First-principles data

DFT (r2SCAN) run on Au contact to ZnO(000-1) finished: interfacial energy γ = 1.05 J m-2
DFT (r2SCAN) run on Ho contact to β-Ga₂O₃(001) finished: interfacial energy γ = -6.55 J m-2
DFT (r2SCAN) run on Mo₂B contact to Si(100) finished: interfacial energy γ = 1.26 J m-2
DFT (r2SCAN) run on VGe₂ contact to c-BN(110) finished: interfacial energy γ = 3.50 J m-2
DFT (r2SCAN) run on YRh₂ contact to AlN(000-1) finished: interfacial energy γ = 1.62 J m-2
DFT (r2SCAN) run on YIr₂ contact to GaN(0001) finished: interfacial energy γ = 0.87 J m-2
DFT (r2SCAN) run on TaIr₃ contact to InAlAs₂(110) finished: interfacial energy γ = 1.08 J m-2
DFT (r2SCAN) run on MoSi₂ contact to Si(110), with segregated Se finished: interfacial energy γ = 1.64 J m-2
DFT (r2SCAN) run on ErAu contact to AlN(000-1) finished: interfacial energy γ = 0.92 J m-2
DFT (r2SCAN) run on La contact to AlN(0001) finished: interfacial energy γ = 1.18 J m-2
DFT (r2SCAN) run on PdTe₂ contact to 4H-SiC(000-1) finished: interfacial energy γ = 1.25 J m-2
DFT (r2SCAN) run on VH₂ contact to GaAs(100) finished: interfacial energy γ = 1.23 J m-2
DFT (r2SCAN) run on YPt₃ contact to InAs(100) finished: interfacial energy γ = 0.28 J m-2
DFT (r2SCAN) run on In contact to β-Ga₂O₃(001) finished: interfacial energy γ = 0.93 J m-2
DFT (r2SCAN) run on CrP₂ contact to GaN(10-10) finished: interfacial energy γ = 1.69 J m-2
DFT (r2SCAN) run on Ca₂N contact to β-Ga₂O₃(001) finished: interfacial energy γ = -3.65 J m-2